First-principles data

HfNbRu2 [P4/mmm] by r²SCAN → C_abs/V of a small sphere in water (400–700 nm) 8.4 μm²/μm³, C_abs/V of a small sphere in water (700–1350 nm) 5.5 μm²/μm³
Cr2MnCo [P4mm] by r²SCAN → C_abs/V of a small sphere in water (400–700 nm) 8.2 μm²/μm³, C_abs/V of a small sphere in water (700–1350 nm) 2.9 μm²/μm³
MnNiCuAl [F-43m] by r²SCAN → C_abs/V of a small sphere in water (400–700 nm) 24 μm²/μm³, C_abs/V of a small sphere in water (700–1350 nm) 6.6 μm²/μm³
La2RhGe [Amm2] by r²SCAN → C_abs/V of a small sphere in water (400–700 nm) 16 μm²/μm³, C_abs/V of a small sphere in water (700–1350 nm) 5.7 μm²/μm³
BaAgSe2 [P4/mmm] by r2SCAN+rVV10 → C_abs/V of a small sphere in water (400–700 nm) 24 μm²/μm³, C_abs/V of a small sphere in water (700–1350 nm) 9.9 μm²/μm³
WCo [P63/mmc] by r²SCAN → C_abs/V of a small sphere in water (400–700 nm) 8.8 μm²/μm³, C_abs/V of a small sphere in water (700–1350 nm) 3.1 μm²/μm³
CaPt6Ga4 [P-6m2] by r²SCAN → C_abs/V of a small sphere in water (400–700 nm) 16 μm²/μm³, C_abs/V of a small sphere in water (700–1350 nm) 5.4 μm²/μm³
Y3BiSb2 [P-3m1] by r2SCAN+rVV10 → C_abs/V of a small sphere in water (400–700 nm) 12 μm²/μm³, C_abs/V of a small sphere in water (700–1350 nm) 4.4 μm²/μm³
ZnIn9Bi2 [P4/mmm] by r²SCAN → C_abs/V of a small sphere in water (400–700 nm) 5.8 μm²/μm³, C_abs/V of a small sphere in water (700–1350 nm) 1.4 μm²/μm³
Ba2Sr4Sb3O2 [I4/mmm] by r2SCAN+rVV10 → C_abs/V of a small sphere in water (400–700 nm) 5.8 μm²/μm³, C_abs/V of a small sphere in water (700–1350 nm) 7.3 μm²/μm³
V5Cr4Ir [P4/mmm] by r²SCAN → C_abs/V of a small sphere in water (400–700 nm) 7.3 μm²/μm³, C_abs/V of a small sphere in water (700–1350 nm) 4.2 μm²/μm³
Ta2NiGa3 [P63/mmc] by r²SCAN → C_abs/V of a small sphere in water (400–700 nm) 12 μm²/μm³, C_abs/V of a small sphere in water (700–1350 nm) 5.1 μm²/μm³